{"formula": "Zr₃TiTe₈", "sg": "R3̄m", "case": "ultrathin sheet, 1 layer", "xc": "DFT (LDA)", "remark": "doubtful", "DOS within ~0.2 eV of E_F [states/eV per atom]": 0.264}
{"formula": "(112̄0) Sc₃Sb₂S surface", "sg": "P3̄m1", "case": "7.8 Å film", "xc": "SCAN+rVV10", "DOS within ~0.2 eV of E_F [states/eV per atom]": 0.439}
{"formula": "(001) Ag₄Al₃ surface", "sg": "C2/m", "case": "13.0 Å film", "xc": "HSE12s", "DOS within ~0.2 eV of E_F [states/eV per atom]": 0.269}
{"formula": "Pt5Zn2Al", "sg": "Pbam", "case": "(100) surface, 5.4 Å film", "xc": "DFT-PBEsol", "remark": "doubtful", "DOS within ~0.2 eV of E_F [states/eV per atom]": 0.518}
{"formula": "Y₄PtIn₃", "case": "(110) thin film, about 10 Å thick (on the ordered crystal's own axes), with La for the outermost Y", "xc": "DFT-r2SCAN", "DOS within ~0.2 eV of E_F [states/eV per atom]": 0.652}
{"formula": "Hf₂ZnN", "case": "(112̄0) thin film, about 10 Å thick (on the ordered crystal's own axes), with Mn for the outermost Zn", "xc": "DFT-PBEsol", "DOS within ~0.2 eV of E_F [states/eV per atom]": 0.733, "spin polarisation in the vicinity of the Fermi level [%]": -31.86, "highest spin magnetic moment among all atomic sites [μ_B]": 3.012}
{"formula": "Sc5Pd4Al", "sg": "P4/mmm", "case": "(110) surface, 9.3 Å film", "xc": "r²SCAN+SOC", "DOS within ~0.2 eV of E_F [states/eV per atom]": 0.581}
{"formula": "(100) Y₄N₃ surface", "sg": "I4/mmm", "case": "4.9 Å film", "xc": "DFT-r2SCAN", "DOS within ~0.2 eV of E_F [states/eV per atom]": 0.690}
{"formula": "(100) Y₂Pt₂In surface", "sg": "P4/mbm", "case": "3.8 Å film", "xc": "DFT-r2SCAN", "remark": "doubtful", "DOS within ~0.2 eV of E_F [states/eV per atom]": 0.905}
{"formula": "(010) Sr₂IrAuIn₄ surface", "sg": "Amm2", "case": "9.0 Å film", "xc": "DFT-PBEsol", "DOS within ~0.2 eV of E_F [states/eV per atom]": 0.588}
{"formula": "Ti4Ru5Sn", "sg": "P4/mmm", "case": "(101) surface, 9.0 Å film", "xc": "DFT-r2SCAN", "DOS within ~0.2 eV of E_F [states/eV per atom]": 0.411}
{"formula": "(101̄0) Y₃AgAl₃Ge₂ surface", "sg": "P6̄2m", "case": "18.1 Å film", "xc": "vdW-DF-cx", "DOS within ~0.2 eV of E_F [states/eV per atom]": 0.450}
{"formula": "(110) Cu₃SbTe₄ surface", "sg": "Pmn2₁", "case": "11.1 Å film", "xc": "DFT-HSE06", "DOS within ~0.2 eV of E_F [states/eV per atom]": 0.434}
{"formula": "(001) Y₂GaTe surface", "sg": "Cmcm", "case": "4.1 Å film", "xc": "DFT-r2SCAN", "DOS within ~0.2 eV of E_F [states/eV per atom]": 0.609}
{"formula": "(112̄0) Ta₂AlC surface", "sg": "R3m", "case": "7.7 Å film", "xc": "r²SCAN+D3(BJ)-ATM+SOC", "DOS within ~0.2 eV of E_F [states/eV per atom]": 0.501}
{"formula": "Ni₂InGa₂", "case": "(101̄0) thin film, about 11 Å thick (on the ordered crystal's own axes), with Al for the outermost Ga", "xc": "MVS", "DOS within ~0.2 eV of E_F [states/eV per atom]": 0.437}
{"formula": "PtAu₃", "sg": "Pmmm", "xc": "DFT-PBEsol", "DOS within ~0.2 eV of E_F [states/eV per atom]": 0.387, "average v_F [10⁵ m/s]": 7.628}
{"formula": "Au2GeBi2", "sg": "P-1", "xc": "DFT-PBEsol", "DOS within ~0.2 eV of E_F [states/eV per atom]": 0.413}
{"formula": "(100) Ba₄ZnO surface", "sg": "Cmcm", "case": "10.2 Å film", "xc": "DFT-PBEsol", "DOS within ~0.2 eV of E_F [states/eV per atom]": 0.916}
{"formula": "(100) W₂GeSi₃ surface", "sg": "P2₁/m", "case": "9.1 Å film", "xc": "DFT-HSE06", "DOS within ~0.2 eV of E_F [states/eV per atom]": 0.316}
{"formula": "CrRh", "sg": "Cmmm", "xc": "DFT (LDA)", "DOS within ~0.2 eV of E_F [states/eV per atom]": 1.057, "average v_F [10⁵ m/s]": 2.722}
{"formula": "Ti₅Mo", "sg": "P1̄", "xc": "WC", "DOS within ~0.2 eV of E_F [states/eV per atom]": 1.253}
{"formula": "TaMo₄S₁₀", "sg": "Cm", "case": "ultrathin sheet, 1 layer", "xc": "r²SCAN+D3(BJ)", "DOS within ~0.2 eV of E_F [states/eV per atom]": 0.217}
{"formula": "(100) LaZnRhGe₂ surface", "sg": "I4̄m2", "case": "4.2 Å film", "xc": "BEEF-vdW", "remark": "doubtful", "DOS within ~0.2 eV of E_F [states/eV per atom]": 0.697}